compound  system  theory  remark  lattice constant a [Å]  unit-cell dimension along the c axis [Å]
wurtzite-type GaN with beryllium substituted on 8.33% and zirconium on 8.33% of the cation sites  zero external stress, random alloy modelled by one Ga40Be4Zr4N48 SQS  PBEsol  not checked against measurements  3.191  5.157